Sc6Zn7 in R-3m
functional: HSE
mean density of states in a window of roughly ±0.4 eV centred on E_F: 0.736 states/eV per atom

ZnRuPd6 in P4/mmm
functional: GGA-PBEsol
mean density of states in a window of roughly ±0.2 eV centred on E_F: 1.236 states/eV per atom
spin polarisation near the Fermi level: 11.55 %
largest atomic spin magnetic moment: 0.925 μB

HfMoW2Si4 in Pmmm
functional: GGA-PBEsol
cell volume per atom: 15 Å3/atom

Fr2NaLiSe2 in P-4m2
functional: SOGGA11-X
calculated E_gap: 4.3 eV

Sr2TaNbN2O4 in P4cc
functional: LDA
calculated minimum direct band gap: 1.300 eV

Ca3Mn2CoRu3P6 in F222
functional: MACE-MPA-0 (machine-learned potential)
E_f: -0.9 eV/atom

perovskite-type Mn4C in Pm-3m
functional: SevenNet-l3i5 (machine-learned potential)
remark: without LO-TO splitting
top zone-centre optical mode: 676 cm^-1

β-lead(II) oxide, +1.6% [001] uniaxial strain
functional: CAM-B3LYP
calculated E_gap: 5.9 eV
experiment: unstrained PbO (massicot, Pbcm): band gap 2.8 eV

mu-Nb6Co7 in R-3m
functional: vdW-DF2
total magnetic moment per atom: 0.1 μ_B/atom

barium iron tantalate in P4/mmm, cell parameters taken from Sr2FeTaO6
functional: TPSS
total magnetic moment per atom: 0.4 μ_B/atom

SrCu in R-3m
functional: SCAN
calculated E_gap: 0.0 eV

La2In2SeS5 in Cm, on the lattice of Y2In2SeS5
functional: B1WC
calculated minimum direct band gap: 1.686 eV

CoNi4Ag3 in P4mm
functional: WC
calculated E_gap: 0.0 eV

Rb3ClBr2 in P-3m1
functional: GGA-PBEsol
G_H: 7.37 GPa
polycrystalline Young's modulus (Hill): 18.94 GPa
elastic stiffness constant C11: 23.99 GPa
elastic stiffness constant C12: 8.22 GPa
elastic stiffness constant C13: 11.78 GPa

TiFeNi2 in I4/mmm
functional: optB86b-vdW
total magnetic moment per atom: 0.5 μ_B/atom

TaCoSe2 in P21/c, at 6 GPa
functional: vdW-DF3-opt2
mean density of states in a window of roughly ±0.4 eV centred on E_F: 0.678 states/eV per atom